DFT results

According to PET-MAD-S 1.6 (machine-learned potential), TiTaMnNi (F-43m) (-0.5% biaxial strain in the (001) plane) (remark: without LO-TO splitting) has a highest-frequency Γ mode without LO–TO splitting of 256 cm-1.